the aqueous oxidation of the Ge-H bond of Ge(SiH3)(OH)2-H (a cluster model of SiGe) by HO2⁻, 3 further explicit waters, etchant at 1 mol/L, one-step oxidation; ωB97M-V/C-PCM//B3LYP-D4 (remark: this method missed its lab check; the change with temperature is unreliable; probably too high, as this functional overestimates saddles with a long O-O bond; ωB97M-V's barriers for Ge and SiGe are far above those from measured etch rates); log10 of the Eyring rate per bond in s⁻¹ (80 °C, 1 mol/L of etchant) -2.3
column-ordered wurtzite AlN with dopants occupying complete c-axis columns (Mg on 12.5% and Hf on 12.5% of all cation sites), stress-free, Al36Mg6Hf6N48 cell, single domain; r2SCAN+rVV10; clamped-ion piezoelectric constant e33 -0.41 C/m²; internal-strain part of the piezoelectric constant e33 2.45 C/m²; clamped-ion elastic constant C33 418 GPa
t-HfO$_2$:Al (P42/nmc) with 6.25% Al on the cation sublattice and 1.56% charge-compensating V_O on the O sublattice, clamped to the polar phase's (111) plane at +3% biaxial strain, in its own lowest orientation, one quasi-random Hf30Al2O63 cell; HSE06 on r2SCAN+rVV10 geometries (remark: the same calculation in r2SCAN+rVV10 missed its lab check; the tetragonal cell is distorted, and is tetragonal only on average); energy relative to the monoclinic film 30.9 meV per formula unit
solid Ti(C14H18Si2)(NEt2)2 (C14H18Si2 has SMILES C[Si]1(C)c2ccc[c-]2[Si](C)(C)c2ccc[c-]21), molecular crystal, space group P21/c, 4 formula units per primitive cell, hypothetical packing copied from the Zr analogue; r2SCAN-D4//rev-vdW-DF2 (remark: the same calculation in rev-vdW-DF2 missed its lab check on differences between like compounds; the molecule's bonding changes as it leaves the crystal); static sublimation energy (no vibrations) 97.8 kJ/mol; sublimation enthalpy at 298 K (estimated as the static energy minus 2RT) 92.9 kJ/mol; D4 dispersion part of the static sublimation energy 92.7 kJ/mol
gas-phase dissociation InMe2(CH2SiMe3) → InMe2 + CH2SiMe3; PBE0-D3(BJ)//ωB97X-D3(BJ) (remark: not checked against measurements); bond dissociation energy at 0 K 2.66 eV
bare Rh(111), C atom (in C10H10Co2O4; bonded to O and Co, and to Rh of the surface) of reacted dicobalt hexacarbonyl tert-butylacetylene (split into C10H10Co2O4 (on Rh) and 2 × CO (on Rh)), coverage 1.01 per nm²; PBEsol ΔSCF on r2SCAN+rVV10 geometries (remark: not checked against measurements; other products may be lower); core-level C 1s binding-energy shift (relative to C bonded to O and Co in gaseous CCTBA, after adding the adsorbate-free surface's work function) -2.56 eV
Si$_{32}$C$_{16}$O$_{48}$H$_{32}$ supercell representing OSG (SiCOH) with one CH$_2$ bridge per three oxygen bridges, one NH3 molecule, at one cell's lowest site, centred 2.53 Å from the nearest atom of the undisturbed glass, closest contact H to O 2.44 Å; PBE0-D3(BJ) on r2SCAN+rVV10 geometries (remark: not checked against measurements; the glass is a bond-switching model); solution energy (from the free gas, negative if bound) -0.50 eV
reaction Ti(C6H6)* → Ti* + C6H6* on Si-terminated C54-TiSi2(111); r2SCAN+rVV10//rev-vdW-DF2 (remark: this method puts whole depositions too far uphill); reaction energy (each species adsorbed separately) 1.49 eV
amorphous In-Ga-Zn-O (In:Ga:Zn = 3:1:1), Zn atom (neighbours O at 2.03, 2.03, 2.04 and 2.09 Å; nearest metal Zn at 3.14 Å; 4.59 Å from the defect) at an O vacancy (charge +1; the missing O was bonded to 2 In and 1 Ga; nearest metals Ga at 1.8 Å, In at 2.0 Å, In at 2.9 Å, In at 3.3 Å and Zn at 3.3 Å); r²SCAN (remark: not checked against measurements; a learned potential made the glass; the isotropic part lacks core polarization; this form is never the stable one in HSE06); isotropic ⁶⁷Zn hyperfine coupling 41.6 MHz; principal ⁶⁷Zn hyperfine value (smallest in size) 40.1 MHz; principal ⁶⁷Zn hyperfine value (middle in size) 40.5 MHz; principal ⁶⁷Zn hyperfine value (largest in size) 44.3 MHz
reaction HF + GeF(GeH$_3$)$_3$ → GeF$_2$(GeH$_3$)$_2$ + GeH$_4$ in aqueous solution, undissociated molecules at 1 mol/L in pure water, no explicit solvent; r2SCAN-D4/SMD//B3LYP-D4 (remark: checked against only a few measurements; the continuum hydrates HF too weakly); Gibbs energy of reaction at 25 °C -41.5 kJ/mol
acetone adsorbed on Ru(0001), with a full layer of H in fcc hollows, coverage 0.99 per nm², intact; rev-vdW-DF2 (remark: not checked against measurements; at best metastable, as a reacted form is lower in r2SCAN+rVV10); adsorption energy (negative if bound) -0.34 eV
amorphous In-Ga-Zn-O (In:Ga:Zn = 2:1:3), Ga atom (bonded to 4 O; 3.54 Å from the defect) at an O vacancy holding one H (charge +1; as H on metal; the missing O was bonded to 2 In, 1 Ga and 1 Zn; nearest metals In at 2.1 Å, In at 2.3 Å, Ga at 2.3 Å, Zn at 3.0 Å and Zn at 3.4 Å); r²SCAN (remark: not checked against measurements; a learned potential made the glass; without the cell's charged background, about 0.2 eV higher per unit of positive charge; with the core hole its sign may differ); initial-state Ga 1s binding-energy shift (relative to its element's mean in the defect-free film) 0.06 eV; initial-state Ga 1s binding-energy shift (relative to the same atom without the defect) 0.20 eV